- Ta2O5 (I-4m2): r2SCAN crystal density 7.55 g/cm3, signed distance to the hull of all other phases (positive above) 61 meV/atom, cohesive energy (E_coh) 7.33 eV atom⁻¹; vs experiment: Ta2O5 (phase not stated): cohesive energy 7.16 eV per atom (atomization enthalpy at 298 K, from measured heats, thermochemical cycle); Ta2O5 (rhombic): density 8.2 g/cm³
- magnesium tetrahydroaluminate (MgAl2H8) (C2): vdW-DF-cx crystal density 1.25 g/cm3, signed distance to the hull of all other phases (positive above) 76 meV/atom; vs experiment: MgAl2H8 (P-3m1): density 1.1 g/cm³
- palladium selenate (PdSeO4) (C2/c): r2SCAN crystal density 4.49 g/cm3, signed distance to the hull of all other phases (positive above) 77 meV/atom, cohesive energy (E_coh) 3.55 eV atom⁻¹
- FeNiCs2O4 (I-4): r2SCAN+U crystal density 5.10 g/cm3, signed distance to the hull of all other phases (positive above) 28 meV/atom
- triclinic copper(II) tungstate: r2SCAN+rVV10 crystal density 7.89 g/cm3, signed distance to the hull of all other phases (positive above) -13 meV/atom, cohesive energy (E_coh) 5.82 eV atom⁻¹; vs experiment: density 7.5 g/cm³ (298 K)
- CuFeO5P (C2/c): r2SCAN+rVV10 crystal density 4.40 g/cm3, signed distance to the hull of all other phases (positive above) 34 meV/atom, cohesive energy (E_coh) 5.16 eV atom⁻¹
- wurtzite magnesium sulphide: r2SCAN crystal density 2.06 g/cm3, cohesive energy (E_coh) 3.99 eV atom⁻¹; vs experiment: MgS (Fm-3m): density 2.68 g/cm³ (pycnometry), cohesive energy 739 kJ/mol (heats of formation)
- FeMgRb2F6 (I4/mmm): r2SCAN crystal density 4.36 g/cm3, signed distance to the hull of all other phases (positive above) 5 meV/atom, cohesive energy (E_coh) 4.42 eV atom⁻¹
- Ga2BeIr2Nb2 (I-42d): PBE crystal density 10.73 g/cm3, signed distance to the hull of all other phases (positive above) 12 meV/atom, cohesive energy (E_coh) 5.83 eV atom⁻¹
- cuprous sulfide (Cu2S) (C2/c): r2SCAN crystal density 5.43 g/cm3, signed distance to the hull of all other phases (positive above) 34 meV/atom, cohesive energy (E_coh) 3.77 eV atom⁻¹; vs experiment: Cu2S (chalcocite, monoclinic, P21/c): density 5.6 g/cm³; Cu2S (phase not stated): cohesive energy 3.55 eV per atom (heats of formation)
- BaFeO3 (Cm): r2SCAN+U crystal density 5.97 g/cm3, signed distance to the hull of all other phases (positive above) 11 meV/atom; vs experiment: BaFeO3 (perovskite type): density 6.303 g/cm³ (X-ray cell volume)
- manganese gallium nitride (Mn3GaN) (Pm-3m): r2SCAN crystal density 6.48 g/cm3, signed distance to the hull of all other phases (positive above) -17 meV/atom, cohesive energy (E_coh) 3.87 eV atom⁻¹, electronic DOS g(E_F) 0.52 per eV per atom
- Ru2Lu3Ge3 (Cmcm): r2SCAN crystal density 10.36 g/cm3, signed distance to the hull of all other phases (positive above) -4 meV/atom, cohesive energy (E_coh) 5.48 eV atom⁻¹, electronic DOS g(E_F) 0.33 per eV per atom
- TiSi2S4Br3 (Imma): r2SCAN crystal density 2.67 g/cm3, signed distance to the hull of all other phases (positive above) 28 meV/atom, cohesive energy (E_coh) 4.00 eV atom⁻¹, electronic DOS g(E_F) 0.11 per eV per atom
- Cr2O4F (C2/c): PBE crystal density 3.27 g/cm3, signed distance to the hull of all other phases (positive above) -37 meV/atom, cohesive energy (E_coh) 5.12 eV atom⁻¹
- CsCu2I2Br (Cmcm): r2SCAN crystal density 4.84 g/cm3, cohesive energy (E_coh) 2.84 eV atom⁻¹